{"compound": "Ta5C4", "space_group": "P-3m1, #164", "method": "r2SCAN+rVV10", "magnetic moment [μB per atom]": 0.0}
{"compound": "Sr2TiO3F2", "space_group": "P4/nmm, #129", "method": "DFT-r2SCAN", "density [g/cm³]": 4.58, "energy above competing phases [meV/atom]": 75, "cohesive energy [eV/atom]": 5.99}
{"compound": "K2Ti2As2O", "space_group": "C2/m, #12", "method": "a learned potential, on a structure that the potential relaxed and DFT didn't", "volume by a learned potential, on a structure that it relaxed and DFT didn't [Å³ per atom]": 23.24, "formation energy by a learned potential, on a structure that it relaxed and DFT didn't [eV per atom]": -1.267, "energy above rivals by a learned potential, on a structure that it relaxed and DFT didn't [meV per atom]": 69}
{"compound": "LuOBr", "space_group": "P4/nmm, #129", "method": "DFT-HSE06", "computed band gap [eV]": 5.5}
{"compound": "Lu3TaO4N2", "space_group": "P1, #1", "method": "PBEsol, Reuss's bound at 300 K", "Reuss bulk modulus at 300 K by PBEsol [GPa]": 162.8}
{"compound": "RbVMoCl6", "space_group": "P1, #1", "method": "r2SCAN+U+rVV10", "largest atomic moment [μB]": 2.41, "magnetisation [T]": 0.00, "lead of parallel spins over the best other order [meV per magnetic atom]": -161}
{"compound": "NpPd2Cd3", "space_group": "P6/mmm", "method": "DFT-PBE", "volume [Å³ per atom]": 21}
{"compound": "Cs2PbF6", "space_group": "P-31m, #162", "method": "HSEsol", "magnetic moment [μB per atom]": 0.0}
{"compound": "Tl2FePdCl6", "space_group": "I4/mmm, #139", "method": "r2SCAN+U+rVV10", "magnetic moment [μB per atom]": 0.0}
{"compound": "Na2GeO3", "space_group": "C2/m, #12", "method": "DFT-HSE06", "computed least direct gap [eV]": 5.24}
{"compound": "IBrCl2", "space_group": "P-1, #2", "method": "rev-vdW-DF2", "volume [Å³ per atom]": 32}
{"compound": "Tl2BiInO4", "space_group": "P2/c", "method": "r2SCAN+rVV10", "magnetic moment [μB per atom]": 0.0}